{"formula": "bilayer of GaSe-type Ga2SSe (Se-Ga-Ga-S from the bottom) on GaS in AbbA AccA stacking", "case": "stacking written from the bottom layer up, anion sites capitalized, lattice mismatch fully accommodated by strain", "xc": "HSE06-D3(BJ) on r2SCAN+rVV10 geometries", "remark": "not checked against measurements", "electrostatic potential offset between vacuum plateaus (top minus bottom) [mV]": -233.0}
{"formula": "two-layer ZrSSe on SnS₂ heterostructure in the AbC AcB stacking, with Se-Zr-S sequence from the bottom in the top layer", "case": "stacking written from the bottom layer up, anion sites capitalized, lattice mismatch fully accommodated by strain", "xc": "optB86b-vdW", "remark": "not checked against measurements", "electrostatic potential offset between vacuum plateaus (top minus bottom) [mV]": 126.3, "interlayer shear phonon frequency with the layers treated as rigid [cm-1]": 15.6, "layer-breathing mode (LBM) frequency for rigid layers [cm-1]": 33.6}